In7As4Sb3 in P1 / DFT (PBEsol) / computed gap between filled and empty levels 0.021 eV
MoV4Si3 in I4/mcm / PET-MAD-S 1.6 (machine-learned potential) / formation energy -0.6 eV per atom
CoNiGeSi in P21, (001)-oriented surface, 9.2 Å thick layer / DFT (PBE) / mean distance to the nearest neighbour 2.337 Å / distance between the film's outermost nuclei 8.064 Å / shortest distance between two atoms 2.257 Å
Mg2Ge2AsP3 in C2 / SevenNet-0 (machine-learned potential) / shear modulus (Hill average) 19.20 GPa / Young's modulus (Hill average) 51.95 GPa / highest zone-centre vibration of the computed cell 339.1 cm⁻¹ / energy of mixing from MgGeP2 and MgGeAs2 in the I-42d structure -5.691 meV/atom / Poisson's ratio (Hill average) 0.353 / longitudinal speed of sound in a polycrystal 5.117 km/s
Mo3SeS5, Br_S (site 1 of 3) in a sheet, doped with 20% bromine / HSE06 hybrid DFT (remark: doubtful) / work function 3.9 eV
Sc3Al2N5 in I4/mmm / optB88-vdW (remark: doubtful: it includes the strain energy of another functional's geometry) / formation energy -2.0 eV per atom
SrCaBrCl3 in R3m / DFT (PBE) / volume 29 Å³ per atom
L10 NiZn in P4/mmm, (110)-oriented surface, 11.5 Å thick layer / DFT (PBEsol) / density of states within about 0.2 eV of the Fermi level 0.415 states/eV per atom
Ga2AlBi3 in P3m1, neutral Bi_Ga (site 2 of 2), 24-site supercell, all Δμ = 0 relative to the elemental phases / DFT (PBE) / formation energy 1.0 eV
InGa4As5 in I-4, (100)-oriented surface, 4.6 Å thick layer / DFT (PBEsol) / mean distance to the nearest neighbour 2.542 Å / distance between the film's outermost nuclei 4.877 Å / shortest distance between two atoms 2.445 Å
2H-WTe2 / LDA (VWN) / hole mass (harmonic mean over directions) 0.478 m_e
beta-MgPd3 in Pm-3m / DFT-LDA / computed band gap 0.0 eV
BeZnO2 in I-42d, (110)-oriented surface, 7.6 Å thick layer / HSE06@PBE / ionization potential 7.7 eV
CoAgCu2Al6 in P3m1, Pt_Cu (next to 3 Ag and 8 Al), 1 out of 6 / MACE-MPA-0 (machine-learned potential) / substitution energy -2.2 eV
Sn3Ge3Si4 in Imm2 / PBE+D2 / computed gap between filled and empty levels 0.000 eV
Ba2SrPt3Sb3 in R32 / LDA+SOC (remark: doubtful: it includes the strain energy of another functional's geometry) / energy of mixing from BaPtSb and SrPtSb in the P-6m2 structure 10.24 meV/atom